Compound	Space group	Case	Functional	Remark	Result
Ag4ClI3	P3m1	neutral Ag vacancy (site 1 of 4), 32-atom cell	PBE+D3(BJ)	doubtful	net spin moment of the cell 0.342 μB; largest spin moment on one atom 0.029 μB
TiSe (001)	#62	6.3 Å film	PW91	-	density of states within about 0.2 eV of the Fermi level 0.969 states/eV per atom